Computed values

Compound & Case & Functional & new Ga-Si bond length in the product [angstrom] \\
\hline
(001)-oriented silicon with a chemisorbed hydrogen adlayer (2×1 reconstruction) & reaction Ga(CH3)3(g) + H* → Ga(CH3)2* + CH4(g) (exchange with a surface group; the two bonds swap partners) at a surface Si atom, 2.36 nm² cell & r²SCAN+rVV10 & 2.40 \\